Within DFT-PBEsol, cubic SnHg3S4 [#215] (remark: doubtful) is found to have a ⟨ε_∞⟩ of 10.44 and a directionally averaged long-wavelength refractive index of 3.230.
Within DFT-PBEsol, orthorhombic Pb5Sn2Te7 [#71] (Immm ordering, 43% unlike pairs) is found to have a computed E_g (direct) of 0.304 eV.
MgHgPt3Si [R3m] was studied in DFT-PBEsol, where its average DOS within approximately ±0.2 eV of the Fermi level equals 0.190 states/eV per atom.
Cu2SiS4 [I-42m] was studied in hybrid DFT (HSE06) (remark: doubtful: it includes the strain energy of another functional's geometry), where its formation energy equals -0.28 eV/atom.
Within hybrid DFT (HSE06), RbF [R3m] is found to have a density of 3.776 g/cm³, a ⟨d_NN⟩ of 2.835 Å, a unit cell dimension a of 3.926 Å, a c-axis length of 20.65 Å and a F-site bond length averaged over the 6 nearest neighbours of 2.846 Å. In experiments on RbF (rock salt, Fm-3m), the density is 3.843 g/cm³ (300 K, X-ray density).
Within rVV10, Si3C2Sn [P3m1] is found to have an average DOS within approximately ±0.4 eV of the Fermi level of 0.120 states/eV per atom.
Within DFT-PBEsol, rhombohedral WNb [#166] is found to have an average DOS within approximately ±0.2 eV of the Fermi level of 1.163 states/eV per atom, an avg. Fermi velocity v_F of 4.940 10⁵ m/s and a structural energy difference relative to the Cmme form of 471.6 meV per atom.
Within hybrid DFT (HSE06), trigonal Zr2HfS2Se4 [#156] ((0001) biaxial strain, ε = -1.5%) is found to have a computed bandgap of 0.74 eV.
tetragonal Rb2SrCdSb2 [#115] was studied in hybrid DFT (HSE06), where its m_e* equals 0.13 mₑ.
Within DFT (r2SCAN), orthorhombic KMn2Br7 [#65] (remark: not the ground state; doubtful: the gap is so narrow that the bands may be crossed or inverted) is found to have a computed bandgap of 0.03 eV.
tetragonal RbCuMnTe2 [#119] (-1.2% uniaxial deformation along [001]) was studied in MACE-MPA-0 (machine-learned potential), where its V/N equals 29.6 Å3/atom.
Pd3Al [Pm-3m] (on the lattice of Pd3Sn) was studied in hybrid DFT (HSE06), where its average DOS within approximately ±0.2 eV of the Fermi level equals 0.520 states/eV per atom and its avg. Fermi velocity v_F equals 5.232 10⁵ m/s.
Within CHGNet 0.3.0 (machine-learned potential), orthorhombic ordered Hg0.75Mg0.25S [#38] (shear strain of +1.2% between the [001] and [010] directions) is found to have an E(ε) − E(0) of 0.140 meV per atom and a σ_shear of 0.135 GPa.
Within rVV10, monoclinic C5H5Cl3Ti [#11] (external pressure of 1 GPa) is found to have a computed E_g (direct) of 2.351 eV.
FeIr8 [I4/mmm] (+1% biaxial strain in the (001) plane) was studied in DFT-PBEsol, where its V/N equals 13.9 Å3/atom.
Within HSE06@PBE, tetragonal Tl3SeO4F [#140] (-1.2% uniaxial deformation along [001]) is found to have a computed bandgap of 4.07 eV.